GeTe2 (Pbcn, no. 60), applied [100]–[001] shear of +6.75% by DFT (LDA) -> theoretical electronic band gap 0.00 eV; vs measured: GeTe2 (phase not stated): optical gap 0.84 eV (film, annealed at 60 °C, partly crystallised, Tauc plot)
Mo9TiTa2 (Immm, no. 71) by DFT-PBEsol -> theoretical electronic band gap 0.00 eV
YAcRb2S4 (P2/m, no. 10) by DFT-PBEsol -> theoretical electronic band gap 2.34 eV
Al4BNAs4 (R3m, no. 160) by hybrid DFT (HSE06) -> theoretical electronic band gap 0.40 eV
NiIrMnV (Pmmm, no. 47), under uniaxial strain of +2% in the [100] direction, other dimensions fixed by r2SCAN+rVV10 (remark: doubtful) -> theoretical electronic band gap 0.00 eV
RuV2 (P-3m1, no. 164), constrained to the Ta2Ru lattice by hybrid DFT (HSE06) -> theoretical electronic band gap 0.00 eV
WTiCN (Pmn2_1, no. 31) by HSEsol -> theoretical electronic band gap 0.00 eV
In3AlNP3 (Cm, no. 8) by hybrid DFT (HSE06) -> theoretical electronic band gap 0.49 eV